NH$_4$Sn(SO$_4$)F (space group #14) was studied in r²SCAN+rVV10 shifted to the HSE06 gap, where its onset of direct absorption at 1 per μm equals 5.47 eV, its calculated onset above band gap equals 0.18 eV, its onset of direct absorption at 10 per μm equals 5.55 eV, its direct absorption at 589 nm equals 0.00 per μm and its efficiency of an ideal solar cell 0.5 μm thick by direct absorption equals 0.0 %. Within r2SCAN meta-GGA, Bi2ZnPtO6 (space group P21/c) is found to have a calculated least direct gap of 1.56 eV and a calculated band gap with spin-orbit coupling of 1.44 eV. Within r2SCAN meta-GGA, Ca$_2$PdZn$_3$Ga$_4$ (space group #115) is found to have a mean Bader basin volume (Ca) of 14.4 Å³, a mean Bader basin volume (Pd) of 22.6 Å³, a mean Bader basin volume (Zn) of 18.6 Å³ and a mean Bader basin volume (Ga) of 20.2 Å³. Within r2SCAN meta-GGA, LaRhSn$_5$ (space group #123) is found to have a mean Bader charge (La) of 1.37 e, a mean Bader charge (Rh) of -0.84 e and a mean Bader charge (Sn) of -0.11 e.